Simulation summary

gaseous SnPhCl3, name: trichloro(phenyl)tin by ωB97M-V//ωB97X-D3(BJ) → carbon 2p content of the orbital vacated by vertical electron removal 98 %, r.m.s. radius of the orbital that loses an electron on vertical ionisation 1.8 Å